Computed values

## Mg4Ir2GeSi (P-6m2)
HSE results
density of states within about 0.4 eV of the Fermi level: 0.203 states/eV per atom

## HfNi2Si2 (I4/mmm), Cu incorporated on the Si sublattice, substituted fraction x = 1/10
GGA-PBEsol results
density of states within about 0.4 eV of the Fermi level: 0.609 states/eV per atom

## Sc8Bi3AsTe4 (R-3m), neutral antisite Bi on the Te sublattice (site 1 of 2), simulation box of 32 atoms
GGA-PBEsol results
density of states within about 0.4 eV of the Fermi level: 0.499 states/eV per atom

## Y3Zr3TaN8 (R-3m), neutral Y self-interstitial, simulation box of 60 atoms
optB88-vdW results
remark: doubtful
density of states within about 0.4 eV of the Fermi level: 0.162 states/eV per atom

## HfCoPt2 (P4/mmm), Au incorporated on the Pt sublattice, dopant: Au, 6.25%
GGA-PBEsol results
density of states within about 0.4 eV of the Fermi level: 0.600 states/eV per atom
spin polarisation near the Fermi level: -50.83 %
net spin moment of the cell: 5.707 μB
largest spin moment on one atom: 0.764 μB

## Zr5TiZn6 (Cmmm), neutral Zr-site vacancy (site 3 of 3), simulation box of 36 atoms
r2SCAN+rVV10 results
density of states within about 0.4 eV of the Fermi level: 0.676 states/eV per atom

## Mg2NiAg (Fm-3m), neutral Mg-site vacancy, simulation box of 32 atoms
optB88-vdW results
density of states within about 0.4 eV of the Fermi level: 0.448 states/eV per atom

## TiIrRhIn (I-4m2), Sc incorporated on the Ti sublattice, substituted fraction x = 1/8
r2SCAN+rVV10 results
density of states within about 0.4 eV of the Fermi level: 0.288 states/eV per atom

## A15 Mo3Al (Pm-3n), Ti incorporated on the Al sublattice, substituted fraction x = 1/8
r2SCAN+rVV10 results
density of states within about 0.4 eV of the Fermi level: 0.441 states/eV per atom

## FeNi2O4 (Fd-3m)
r²SCAN results
density of states within about 0.4 eV of the Fermi level: 0.406 states/eV per atom
spin polarisation near the Fermi level: 98.73 %
largest spin moment on one atom: 3.821 μB

## Nb2W2STe7 (P3m1), Sb incorporated on the S sublattice, substituted fraction x = 1/4
r2SCAN+rVV10 results
density of states within about 0.4 eV of the Fermi level: 0.489 states/eV per atom

## WRh3 (P63/mmc), Cr incorporated on the W sublattice, substituted fraction x = 1/6
LDA results
density of states within about 0.4 eV of the Fermi level: 0.811 states/eV per atom
spin polarisation near the Fermi level: 14.21 %
net spin moment of the cell: 1.385 μB
largest spin moment on one atom: 1.888 μB

## Zr2Ta2WC5 (Cm)
HSE results
density of states within about 0.4 eV of the Fermi level: 0.231 states/eV per atom

## NiTi (Pnma)
r²SCAN results
density of states within about 0.4 eV of the Fermi level: 0.865 states/eV per atom

## La3Ir8In (R3m), Ge substituting for In, 1 in 4
r²SCAN results
density of states within about 0.4 eV of the Fermi level: 0.811 states/eV per atom

## ScTi4Rh5 (P4/mmm)
GGA-PBEsol results
density of states within about 0.4 eV of the Fermi level: 1.054 states/eV per atom

## BaPbTaNbO6 (I4/mmm)
GGA-PBEsol results
density of states within about 0.4 eV of the Fermi level: 0.313 states/eV per atom
energy of mixing from BaPbTa2O6 and BaPbNb2O6 in the P4/mmm structure: -4.910 meV/atom

## Sc4PAsBi2 (P2/m), neutral Bi-site vacancy (site 2 of 2), simulation box of 32 atoms
GGA-PBEsol results
density of states within about 0.4 eV of the Fermi level: 0.461 states/eV per atom

## PtPS (P213)
MN12-L results
density of states within about 0.4 eV of the Fermi level: 0.460 states/eV per atom

## B2 PdCu (Pm-3m), Si substituting for Cu, 6.25% Si
r2SCAN-L results
density of states within about 0.4 eV of the Fermi level: 0.571 states/eV per atom

## Pd13Cu3 (Amm2), Pt incorporated on the Pd sublattice (site 3 of 7), substituted fraction x = 1/26
HISS results
density of states within about 0.4 eV of the Fermi level: 0.729 states/eV per atom

## Ca2Rh4AlSi3 (P-4m2), neutral Si-site vacancy (5-fold site), simulation box of 40 atoms
r²SCAN results
density of states within about 0.4 eV of the Fermi level: 0.396 states/eV per atom

## Sc5Hf3N8 (R-3m), S incorporated on the N sublattice (next to 3 Hf and 3 Sc), substituted fraction x = 1/16
r2SCAN-L results
density of states within about 0.4 eV of the Fermi level: 0.232 states/eV per atom

## FeRhCo2 (I-4m2)
SOGGA results
density of states within about 0.4 eV of the Fermi level: 1.385 states/eV per atom
spin polarisation near the Fermi level: -25.98 %
largest spin moment on one atom: 2.707 μB